{"formula": "wurtzite gallium mononitride", "sg": "P63mc, #186", "case": "Ni atom occupying a Ga lattice site (NiGa), N↑ − N↓ equivalent to 3 μB at q = 0 and 2 μB at q = -1", "xc": "DD-r2SCAN + one-dimensional multiphonon theory with HSE06 coupling", "remark": "other routes probably dominate; such values missed their lab check badly, and real capture can be far faster", "direct multiphonon hole capture cross-section at room temperature, charge state -1 [cm²]": 7.9e-19}
{"formula": "β-Si3N4", "sg": "P63/m", "case": "Ta on Si's site, net spin 1 μB at charge 0 and 0 μB at charge -1", "xc": "HISS + one-dimensional multiphonon theory with HSE06 coupling", "remark": "the spin is unsure; a lower electronic state was found; depends on where the coupling is taken; such values missed their lab check badly, and real capture can be far faster", "electron capture cross-section σ_n at room temperature via direct multiphonon emission, defect charge q = 0 before capture [cm²]": 4.1e-15}
{"formula": "monoclinic hafnium oxide", "sg": "P21/c, monoclinic", "case": "Tc atom occupying a Hf lattice site, net spin 2 μB at charge +1 and 3 μB at charge 0", "xc": "HISS + one-dimensional multiphonon theory with HSE06 coupling", "remark": "the host also self-traps holes; from an extrapolated curve; depends on where the coupling is taken; such values missed their lab check badly, and real capture can be far faster", "direct multiphonon hole capture cross-section at room temperature, charge state 0 [cm²]": 6.7e-17}
{"formula": "4H-carborundum", "case": "vacancy-vacancy pair (VSi–VSi), h-site Si next to h-site Si, N↑ − N↓ equivalent to 6 μB with defect charge -2 and 5 μB with defect charge -3, not the ground-state form but a metastable one at charge -2", "xc": "HISS + one-dimensional multiphonon theory with HSE06 coupling", "remark": "the same atoms are lower as another defect; the spin is unsure; the pair isn't bound at some charges; from an extrapolated curve; other routes probably dominate; such values missed their lab check badly, and real capture can be far faster", "electron capture cross-section σ_n at room temperature via direct multiphonon emission, defect charge q = -2 before capture [cm²]": 3e-24}
{"formula": "indium gallium zinc oxide", "sg": "P2/m, #10", "case": "P atom occupying an O lattice site (PO), no cation disorder, O site with first shell of 3 In + 1 Zn at mean distance 2.12 Å, net spin moment 1 μB in charge state +4 and 0 μB in charge state +3", "xc": "DD-r2SCAN + one-dimensional multiphonon theory with HSE06 coupling", "remark": "it has rearranged away from the named sites; one charge is never the lowest (negative U); an unsure charge correction; one vibration describes it poorly; from an extrapolated curve; near or past the s-wave limit, so it only shows fast capture; such values missed their lab check badly, and real capture can be far faster", "electron capture cross-section σ_n at room temperature via direct multiphonon emission, defect charge q = +4 before capture [cm²]": 5.3e-13}